Calculated properties

At the r²SCAN level, the (100) surface of LaPd2Sb2 [P4/nmm] (t_film = 7.0 Å) shows an electron work function of 4.13 eV. According to GGA-PBE, the (010) surface of CoFe [Cmmm] (t_film = 16.2 Å) has an electron work function of 4.88 eV.